Computed values

Si<sub>3</sub>H<sub>8</sub>* → SiH<sub>3</sub>SiHSiH<sub>3</sub>* + H* on F-precovered, Si-terminated Mo<sub>3</sub>Si(110) (14.8 F/nm²), 1.35 nm² cell | harmonic transition-state theory on RPBE//rev-vdW-DF2 (remark: the surface itself rearranges; the layer rearranges into a lower form than its reference; counts from the reactant's rearranged layer; may include a further rebuilding of the surface) | log10 of the backward rate constant in s⁻¹ (300 °C, per site at unit coverages): 3.8
the reaction Mo(C6H6)* + O* → Mo* + cyclo[CH(O)CHCHCHCHCH]* on Mo(321) | harmonic transition-state theory on optB88-vdW//rev-vdW-DF2 (remark: the same calculation in rev-vdW-DF2 missed its lab check on barriers; the barrier may be far too high, as the path may not begin at the reactant's lowest pose; the path's real top is probably higher; only an estimate, as no saddle converged) | log10 of the backward rate constant in s⁻¹ (300 °C, per site at unit coverages): 7.4
the reaction AlH(CH3)2* → Al(CH3)2* + H* on Al/Ni-terminated NiAl(110) precovered with 2.4 acac per nm², 1.64 nm² cell, acac: acetylacetonate | harmonic transition-state theory on rev-vdW-DF2 (remark: this method missed its lab check on clean surfaces' barriers; the layer rearranges into a lower form than its reference) | log10 of the backward rate constant in s⁻¹ (300 °C, per site at unit coverages): 8.0
reaction Al(CH3)3* → Al(CH3)2* + CH3* on Al-terminated RuAl(100) precovered with 2.5 acac per nm², 1.61 nm² cell, acac: acetylacetonate | harmonic transition-state theory on r2SCAN+rVV10//rev-vdW-DF2 (remark: the same calculation in rev-vdW-DF2 missed its lab check on clean surfaces' barriers) | log10 of the backward rate constant in s⁻¹ (300 °C, per site at unit coverages): 1.8
the reaction Rh(MeCp)(chd)* + O* → Rh(cyclo[CH2CHCHCHCHCH])(MeCp)* + OH* on Rh(100), chd: 1,3-cyclohexadiene | harmonic transition-state theory on rev-vdW-DF2 (remark: this method missed its lab check on barriers; a bond is so stretched that an adsorbate may be little more than its pieces) | log10 of the backward rate constant in s⁻¹ (300 °C, per site at unit coverages): -12.7
surface reaction SiH<sub>3</sub>N(C(CH<sub>3</sub>)(NCH<sub>3</sub>))(CH<sub>3</sub>)(ads) → Me-amd(ads) + SiH<sub>3</sub>(ads) on Ni(111), Me-amd: N,N'-dimethylacetamidinate | harmonic transition-state theory on RPBE//rev-vdW-DF2 (remark: it probably has a faster way to split; only an estimate, as no saddle converged; a reactant or product has no intact minimum) | log10 of the backward rate constant in s⁻¹ (300 °C, per site at unit coverages): 1.7
the reaction Zr(C2H5)CpCl2* → Zr(C2H4)CpCl2* + H* on Al-terminated D023-ZrAl3(110) | harmonic transition-state theory on RPBE//rev-vdW-DF2 (remark: the barrier may be too low, as DFT didn't follow the whole path; the barrier may be far too high, as the path may not begin at the reactant's lowest pose) | log10 of the backward rate constant in s⁻¹ (300 °C, per site at unit coverages): 5.6
fragmentation of surface-bound Si<sub>3</sub>H<sub>8</sub> into SiH<sub>3</sub>SiH<sub>2</sub> and SiH<sub>3</sub> adsorbates on Si-terminated CoSi<sub>2</sub>(111) after preadsorption of 5.4 × 10¹⁴ Co atoms/cm², 1.12 nm² cell | harmonic transition-state theory on rev-vdW-DF2 (remark: this method missed its lab check on clean surfaces' barriers; the program warned about an electronic state; the path may rise further; only an estimate, as no saddle converged) | log10 of the backward rate constant in s⁻¹ (300 °C, per site at unit coverages): -10.5 | log10 of the reaction probability per collision from the gas (300 °C): 0.0
the reaction SiH3Cl* → SiH3* + Cl* on Ni/Si-terminated NiSi(111) precovered with 0.6 iPr-dad per nm², 1.54 nm² cell, iPr-dad: 1,4-diisopropyl-1,4-diazabutadiene | harmonic transition-state theory on optB88-vdW//rev-vdW-DF2 (remark: the same calculation in rev-vdW-DF2 missed its lab check on clean surfaces' barriers; the saddle is mainly another motion than the bond's breaking; further bonds break past the saddle) | log10 of the backward rate constant in s⁻¹ (300 °C, per site at unit coverages): -2.2 | log10 of the reaction probability per collision from the gas (300 °C, if the layer doesn't block it): -1.7
the reaction SiHCl3* → SiHCl2* + Cl* on Si-terminated tetragonal MoSi2(112) precovered with 6.5 Br per nm², 1.24 nm² cell | harmonic transition-state theory on RPBE//rev-vdW-DF2 (remark: the surface itself rearranges; the layer rearranges into a higher form than its reference, and a lower one may exist; the layer has a lower arrangement that the search missed; the barrier may be too high, as the path starts above the reactants' lowest state; counts from the reactant's rearranged layer; the top may be too high, as its layer is in a higher form than the reactant's) | log10 of the backward rate constant in s⁻¹ (300 °C, per site at unit coverages): -3.7
SiH<sub>3</sub>Cl* dissociation to SiH<sub>2</sub>Cl* + H* on the (111) face of Si-terminated NiSi<sub>2</sub> carrying 1.7 PF<sub>3</sub> per nm², 1.15 nm² cell | harmonic transition-state theory on r2SCAN+rVV10//rev-vdW-DF2 (remark: the same calculation in rev-vdW-DF2 missed its lab check on clean surfaces' barriers; an adsorbed state may be short-lived) | log10 of the backward rate constant in s⁻¹ (300 °C, per site at unit coverages): -1.4
the reaction Pt(MeCp)(CH3)3* → Pt(cyclo[C(CH2)CHCHCHCH])(CH3)3* + H* on Pt(111) | harmonic transition-state theory on RPBE//rev-vdW-DF2 (remark: an adsorbate's ring lies on the surface, and has nearly left its metal) | log10 of the backward rate constant in s⁻¹ (300 °C, per site at unit coverages): 5.1
Si<sub>2</sub>H<sub>6</sub>* → SiH<sub>3</sub>SiH<sub>2</sub>* + H* step on CsCl-type RuSi(110) with Ru/Si termination and a CO precoverage of 6.2 nm⁻², 0.97 nm² cell | harmonic transition-state theory on r2SCAN+rVV10//rev-vdW-DF2 (remark: the same calculation in rev-vdW-DF2 missed its lab check on clean surfaces' barriers; the saddle has no imaginary mode on a rigid slab) | log10 of the backward rate constant in s⁻¹ (300 °C, per site at unit coverages): 2.2
reaction Ru(CH2CHCHCH2)(PhEt)* + O* → Ru(CH2CHCHCH)(PhEt)* + OH* on Ru(10-15), PhEt: ethylbenzene | harmonic transition-state theory on RPBE//rev-vdW-DF2 (remark: an adsorbate's ring lies on the surface, and has nearly left its metal; a lower path, on which other bonds change too, may exist; a much lower path may exist; further bonds break past the saddle) | log10 of the backward rate constant in s⁻¹ (300 °C, per site at unit coverages): -15.3
the reaction Ti(N(CH3)2)3(Cp)* → Ti(N(CH3)2)3* + (Cp)* on Si/Ti-terminated C54-TiSi2(131) (axes a < b < c) | harmonic transition-state theory on optB88-vdW//rev-vdW-DF2 (remark: the same calculation in rev-vdW-DF2 missed its lab check on barriers) | log10 of the backward rate constant in s⁻¹ (300 °C, per site at unit coverages): -11.9 | log10 of the reaction probability per collision from the gas (300 °C): 0.0
reaction SiCl<sub>4</sub>* → SiCl<sub>3</sub>* + Cl* on Ni-terminated δ-Ni<sub>2</sub>Si(100) (axes b < a < c) precovered with 15.3 Si per nm², 1.05 nm² cell | harmonic transition-state theory on RPBE//rev-vdW-DF2 | log10 of the backward rate constant in s⁻¹ (300 °C, per site at unit coverages): -0.1 | log10 of the reaction probability per collision from the gas (300 °C): -14.2